First-principles data

B2NP (R3m)
functional: PBE
cell volume per atom: 8.9 Å3/atom

CuAu-I ordered InGaAs2 (P-4m2), +1.5% biaxial strain in the (001) plane, other dimensions held
functional: PBE
total energy per atom referenced to zero strain: 4.094 meV per atom
average of the two in-plane principal stresses (tension taken as positive): 1.725 GPa

CrNbN2 (R-3m, #166), at 20 GPa
functional: PBEsol
cell length a: 2.993 angstrom
lattice constant c: 13.76 angstrom
theoretical density: 8.070 g/cm³
nearest-neighbor distance averaged over all atoms: 2.044 angstrom
minimum first-shell distance around Cr: 2.013 angstrom
maximum first-shell Cr–neighbour separation r_max: 2.013 angstrom

orthorhombic dicalcium silicide
functional: PBE+D3(BJ)
remark: without LO-TO splitting
highest phonon wavenumber at q = 0 (without LO–TO splitting): 269 cm⁻¹